Computed values

r2SCAN with HSE06 band edges gives iron on the dysprosium site in Dy₂O₃ (dysprosium oxide) (P3̄m1) (at the chemical potential limit most favorable to the defect) a formation energy (charge +3, Fermi level at VBM) of -0.04 eV, a formation energy (charge +2, Fermi level at VBM) of 0.16 eV, a formation energy (charge +1, Fermi level at VBM) of 0.55 eV, a formation energy (charge 0, Fermi level at VBM) of 1.59 eV, a formation energy (charge -1, Fermi level at VBM) of 4.35 eV and a formation energy (charge -2, Fermi level at VBM) of 9.16 eV.
r2SCAN+rVV10 with HSE06 band edges predicts that Ge on As's site in SbAs3Se6 (P21/m) (site 2e at 0.91 0.25 0.15, in the growth that favours it most) has a formation energy (charge +1, Fermi level at VBM) of 0.94 eV, a formation energy (charge 0, Fermi level at VBM) of 0.71 eV and a formation energy (charge -1, Fermi level at VBM) of 0.75 eV.
r2SCAN with HSE06 band edges predicts that Tb on Sn's site in Tb3CuSnS7 (P63) (in the growth that favours it most) (remark: further charges may be stable) has a formation energy (charge 0, Fermi level at VBM) of 2.29 eV and a formation energy (charge -1, Fermi level at VBM) of 2.69 eV.
r2SCAN with HSE06 band edges gives a copper interstitial in Cu₃PSe₃S (Cm) (at the chemical potential limit most favorable to the defect) a formation energy (charge +1, Fermi level at VBM) of 0.78 eV, a formation energy (charge 0, Fermi level at VBM) of 1.69 eV and a formation energy (charge -1, Fermi level at VBM) of 3.09 eV.
r2SCAN with HSE06 band edges predicts that a hafnium monovacancy in Er₂HfS₅ (Pnma) (at the chemical potential limit most favorable to the defect) (remark: further charges may be stable) has a formation energy (charge +2, Fermi level at VBM) of 1.55 eV, a formation energy (charge +1, Fermi level at VBM) of 2.23 eV, a formation energy (charge 0, Fermi level at VBM) of 2.92 eV, a formation energy (charge -2, Fermi level at VBM) of 5.20 eV, a formation energy (charge -3, Fermi level at VBM) of 6.66 eV and a formation energy (charge -4, Fermi level at VBM) of 7.97 eV.
r2SCAN with HSE06 band edges predicts that a strontium monovacancy in SrSnSi₃O₉ (P6̄c2) (at the chemical potential limit most favorable to the defect) (remark: further charges may be stable) has a formation energy (charge -1, Fermi level at VBM) of 6.23 eV and a formation energy (charge -2, Fermi level at VBM) of 8.31 eV.
r2SCAN with HSE06 band edges gives a calcium monovacancy in CaGe₂O₅ (Pbam) (at the chemical potential limit most favorable to the defect) (remark: further charges may be stable) a formation energy (charge -2, Fermi level at VBM) of 8.23 eV.
r2SCAN with HSE06 band edges predicts that Se vacancy in RuPSe (P21/c) (in the growth that favours it most) has a formation energy (charge +4, Fermi level at VBM) of 2.73 eV, a formation energy (charge +3, Fermi level at VBM) of 2.31 eV, a formation energy (charge +2, Fermi level at VBM) of 2.05 eV, a formation energy (charge +1, Fermi level at VBM) of 2.37 eV, a formation energy (charge 0, Fermi level at VBM) of 2.83 eV and a formation energy (charge -1, Fermi level at VBM) of 3.69 eV.